According to DFT (r2SCAN), the (110) surface of ZnAl3 (P4/mmm) (8.0 Å film) has an electron work function of 4.52 eV. At the HISS level, the (110) surface of MgZnS2 (I-42d) (7.8 Å film) shows an ionisation energy of 7.38 eV. According to DFT (PBEsol), orthorhombic MoZrO4 (Cmmm, No. 65) has a lowest optical phonon frequency at Γ (imaginary shown as negative) of 121.5 cm^-1. At the r2SCAN+SOC level, tetragonal InPt4(1 0 0) surface (I4/m, No. 87) (12.5 Å thick film) shows a DOS within ~0.2 eV of E_F of 0.776 states/eV per atom. According to rVV10, tetragonal Ir2USi2(1 0 0) surface (P4/nmm, No. 129) (6.1 Å thick film) (remark: not the ground state) has a net magnetic moment μ of 0.45 Bohr magnetons per atom. According to DFT (r2SCAN), neutral Pb on the Se site (Pb_Se) (site 2 of 2) in triclinic ordered PbS0.625Se0.375 (P-1, No. 2) (32-atom simulation cell, with respect to the elemental phases) (remark: doubtful) has a formation enthalpy of 3.14 eV. At the hybrid DFT (HSE06) level, hexagonal Al3Pd2Sc3Si(10-10) surface (P-62m, No. 189) (12.2 Å thick film) shows an electron work function of 3.49 eV. At the hybrid DFT (HSE06) level, tetragonal PtIr8(1 0 1) surface (I4/mmm, No. 139) (6.9 Å thick film) (remark: doubtful: it includes the strain energy of another functional's geometry) shows a specific surface energy of 3.12 J m⁻².